## reduced-density amorphous InGaZnO4 (ρ = 5.53 g cm⁻³), O atom (neighbours Ga at 1.85 Å (which has 4 O), In at 2.07 Å (4 O), In at 2.16 Å (5 O); 2.84 Å from the defect) at an O vacancy (charge +2; the missing O was bonded to 1 In, 1 Ga and 1 Zn; nearest metals Ga at 1.8 Å, Zn at 1.8 Å, In at 2.2 Å, Zn at 2.8 Å and Zn at 3.3 Å)
LAK with a full core hole on r2SCAN geometries results
remark: such values missed their lab check; a learned potential made the glass
O K-edge absorption onset shift relative to the same atom without the defect: -0.44 eV
centre-of-gravity shift of the O K-edge absorption spectrum with respect to the same atom in the defect-free cell: 0.07 eV